Computed values

## NiCuO2 (I41/amd)
r2SCAN+U results
calculated density: 6.70 g cm⁻³
energy relative to competing phases: 39 meV per atom